Calculated properties

KLi2AuO2 (Ama2) by vdW-DF-C09 -> formation energy -1.21 eV per atom